Computed values

cubic aluminium phosphide by r²SCAN+rVV10 -> highest phonon at Γ with LO-TO splitting 503 cm⁻¹, LO phonon at Γ 503 cm⁻¹; vs experimental value: zone-centre LO phonon 61.9 meV
monoclinic KLuW by PBE+U -> highest phonon at Γ with LO-TO splitting 904 cm⁻¹
211 MAX phase AlTi$_{2}$C by HSEsol (remark: the same as without the splitting, since it is a metal in HSEsol) -> highest phonon at Γ with LO-TO splitting 686 cm⁻¹
diamond (carbon) by B3LYP -> highest phonon at Γ with LO-TO splitting 1339 cm⁻¹; vs experimental value: zone-centre LO phonon 1332 cm⁻¹ (diamond)
3C-carborundum by revPBE+D3 -> highest phonon at Γ with LO-TO splitting 980 cm⁻¹, LO phonon at Γ 980 cm⁻¹; vs experimental value: zone-centre LO phonon 972 cm⁻¹ (cubic)
ilmenite-type nickel titanium oxide by HSEsol -> highest phonon at Γ with LO-TO splitting 804 cm⁻¹
Cs2AgBiBr6 (space group Fm-3m) by LDA -> highest phonon at Γ with LO-TO splitting 190 cm⁻¹
AlNb$_{2}$C MAX phase by PBE (remark: the same as without the splitting, since it is a metal in PBE) -> highest phonon at Γ with LO-TO splitting 633 cm⁻¹
zincochromite (zinc chromite) by PBEsol+U, on the crystal relaxed again in that -> highest phonon at Γ with LO-TO splitting 689 cm⁻¹
rock-salt europium(II) selenide by vdW-DF2 (remark: the same as without the splitting, since it is a metal in vdW-DF2) -> highest phonon at Γ with LO-TO splitting 118 cm⁻¹; vs experimental value: zone-centre LO phonon 189 cm⁻¹ (cubic, 2 K, IR measurement)
orthorhombic potassium chromate(VI) (space group #62) by HSE06+D3 -> highest phonon at Γ with LO-TO splitting 1027 cm⁻¹
orthorhombic SnZrS$_{3}$ (space group #62) by r²SCAN0 -> highest phonon at Γ with LO-TO splitting 350 cm⁻¹
scheelite-type CaMoO4 (space group I41/a) by r²SCANh -> highest phonon at Γ with LO-TO splitting 937 cm⁻¹
V2AlC MAX phase (space group P63/mmc) by PBE+D3 (remark: the same as without the splitting, since it is a metal in PBE+D3) -> highest phonon at Γ with LO-TO splitting 719 cm⁻¹
rutile magnesium difluoride by revPBE -> highest phonon at Γ with LO-TO splitting 575 cm⁻¹
YbTe (space group Fm-3m) by MS2 (remark: the same as without the splitting, since it is a metal in MS2) -> highest phonon at Γ with LO-TO splitting 128 cm⁻¹; vs experimental value: zone-centre LO phonon 145 cm⁻¹ (IR)
ZrSiS (space group P4/nmm) by revTPSS (remark: the same as without the splitting, since it is a metal in revTPSS) -> highest phonon at Γ with LO-TO splitting 355 cm⁻¹
hexagonal magnesium diboride by r²SCANh (remark: the same as without the splitting, since it is a metal in r²SCANh) -> highest phonon at Γ with LO-TO splitting 729 cm⁻¹
Ti$_{2}$LiO$_{4}$ spinel by BLYP (remark: the same as without the splitting, since it is a metal in BLYP) -> highest phonon at Γ with LO-TO splitting 608 cm⁻¹
1T-titanium(IV) selenide by BLYP (remark: it relaxed far from the starting structure; the same as without the splitting, since it is a metal in BLYP) -> highest phonon at Γ with LO-TO splitting 267 cm⁻¹
β-triniobium octabromide by RPBE (remark: it relaxed far from the starting structure) -> highest phonon at Γ with LO-TO splitting 287 cm⁻¹
zircon-type neodymium orthovanadate by revPBE+D3 -> highest phonon at Γ with LO-TO splitting 927 cm⁻¹
diamond-cubic germanium by RPBE (remark: the same as without the splitting, since it has no polar mode) -> highest phonon at Γ with LO-TO splitting 267 cm⁻¹; vs experimental value: zone-centre LO phonon 9 THz (cubic)
HoPO4 (space group I41/amd) by r2SCAN -> highest phonon at Γ with LO-TO splitting 1185 cm⁻¹
orthorhombic potassium triniobate (space group #63) by r2SCAN -> highest phonon at Γ with LO-TO splitting 1000 cm⁻¹
hcp zinc metal (space group #194) by LDA (remark: the same as without the splitting, since it has no polar mode) -> highest phonon at Γ with LO-TO splitting 170 cm⁻¹
rock-salt niobium(IV) carbide (space group #225) by r²SCANh (remark: the same as without the splitting, since it is a metal in r²SCANh) -> highest phonon at Γ with LO-TO splitting 522 cm⁻¹
rhombohedral Sn$_{4}$As$_{3}$ (space group #166) by r²SCAN+D3 (remark: the same as without the splitting, since it is a metal in r²SCAN+D3) -> highest phonon at Γ with LO-TO splitting 173 cm⁻¹
alpha′-gallium sesquisulfide (space group #9) by HSE06+D3 -> highest phonon at Γ with LO-TO splitting 446 cm⁻¹; vs experimental value: Ga2S3 (γ, F-43m): zone-centre LO phonon 10.8 THz (298 K, infrared reflectivity)
cubic cuprous nitride by r²SCAN+D3 -> highest phonon at Γ with LO-TO splitting 696 cm⁻¹, LO phonon at Γ 696 cm⁻¹
delafossite copper(I) gallium oxide by B3LYP -> highest phonon at Γ with LO-TO splitting 740 cm⁻¹
rock-salt manganese monoxide (space group #225) by PBE+U -> highest phonon at Γ with LO-TO splitting 500 cm⁻¹, LO phonon at Γ 500 cm⁻¹; vs experimental value: zone-centre LO phonon 552 cm⁻¹ (rocksalt, 298 K, IR reflectance)